| Crystal | Space group | System | Method | Remark | Result | lab value |
|---|---|---|---|---|---|---|
| tetragonal Sc$_2$SeSi | P4/mmm | - | r2SCAN | - | resistivity–mean free path product in the basal plane 32.71 10⁻¹⁶ Ω m²; bulk resistivity × MFP, c direction 34.35 10⁻¹⁶ Ω m² | - |
| RbKSe | F-43m | - | r2SCAN | - | effective mass of electrons 0.34 m_0 | - |
| tetragonal AuPd$_2$ | I4/mmm | - | BEEF-vdW | - | DOS within ~0.2 eV of E$_F$ 1.427 states/eV per atom; ⟨v$_F$⟩ 2.688 10⁵ m/s | - |
| cubic C$_4$CrNb$_3$ | Pm-3m | - | RPA@PBEsol | doubtful: it includes the strain energy of another functional's geometry | E$_{form}$ -0.41 eV/atom | - |
| tetragonal Ba$_4$Zn | I4/mmm | - | PBEsol | without LO-TO splitting | highest optical phonon frequency at Γ 102 1/cm | - |
| monoclinic GaLuNb$_2$O$_8$ | Cm | - | r²SCAN+D3(BJ)-ATM | - | mean clamped-ion dielectric constant 4.203; isotropically averaged refractive index n(λ → ∞) 2.050 | - |
| cubic ClLaSe | F-43m | - | PBEsol | - | Voigt–Reuss–Hill shear modulus 19.73 GPa; Hill-averaged Young's modulus 53.22 GPa; C11 109.9 GPa; C12 33.15 GPa; C44 12.20 GPa | - |
| orthorhombic CaCd$_2$PdPt | Cmcm | using the CaMg$_2$PdPt cell parameters | HSE06 | - | calculated band gap E$_g$ 0.00 eV | - |
| monoclinic PbS$_3$Sn | C2/m | - | HSEsol | - | calculated minimum direct band gap 1.248 eV; harmonic average of the effective mass of holes over crystal directions 0.573 m_0 | PbS3Sn (orthorhombic, Pnma): band gap = 1.05 eV |
| orthorhombic AuCsF$_4$Rb$_2$ | Imm2 | - | SG4 | doubtful | mean clamped-ion dielectric constant 2.732; isotropically averaged refractive index n(λ → ∞) 1.653 | - |
| monoclinic Be$_2$BiPb$_2$Sb$_3$ | C2 | - | HISS | - | calculated band gap E$_g$ 0.00 eV | - |
| monoclinic CaK$_2$Mg$_2$Te$_4$ | C2/m | - | PBEsol | - | Debye temperature from elastic constants 178.3 K | - |
| TiNb3S5Se3 | P3m1 | - | PBEsol | - | DOS within ~0.4 eV of E$_F$ 0.509 states/eV per atom | - |
| hexagonal Ir$_3$LaNi$_2$ | P6/mmm | - | optB88-vdW | - | calculated band gap E$_g$ 0.00 eV | - |
| CuZn3Te4 | P-43m | +2% biaxial strain in the (110) plane | HSE06 | - | calculated band gap E$_g$ 0.00 eV | - |
| Be4SeO7 | F-43m | - | PBEsol | without LO-TO splitting | highest optical phonon frequency at Γ 1047 1/cm | - |
| rhombohedral AgAuNiSr | R3m | - | HSE06 | - | cell volume per atom 23.0 Å³/atom | - |
| orthorhombic ordered Al$_{0.25}$In$_{0.25}$Ga$_{0.5}$OF | Amm2 | - | SevenNet-0 (machine-learned potential) | - | frequency of the highest optical mode at Γ in the computed cell 712.2 1/cm; energy relative to the composition-weighted average of AlGa$_3$O$_4$F$_4$ and AlIn$_3$O$_4$F$_4$ in their P3m1 forms 27.33 meV per atom | - |
| ScTiNi4 | F-43m | - | r²SCAN+rVV10 | - | DOS within ~0.2 eV of E$_F$ 0.839 states/eV per atom | - |
| rhombohedral AuBa$_2$ | R-3m | - | PBEsol+SOC | - | DOS within ~0.2 eV of E$_F$ 0.927 states/eV per atom; ⟨v$_F$⟩ 3.635 10⁵ m/s | - |
| rhombohedral As$_7$B$_3$Ga$_4$ | R3m | - | B3PW91 | - | calculated minimum direct band gap 1.393 eV | - |
| monoclinic distrontium divanadate | C2/m | - | LAK | doubtful: it includes the strain energy of another functional's geometry | E$_{form}$ -3.07 eV/atom | - |
| monoclinic Br$_5$Li$_3$Tl$_2$ | C2/m | +0.5% (001) biaxial strain | r2SCAN | - | wavenumber of the lowest-lying optical phonon at the Brillouin zone centre (negative if imaginary) 28.44 1/cm; mean clamped-ion dielectric constant 3.671; isotropically averaged refractive index n(λ → ∞) 1.916 | - |
| hexagonal Ni$_3$W | P6$_3$/mmc | - | optPBE-vdW | - | E$_{form}$ -0.04 eV/atom | - |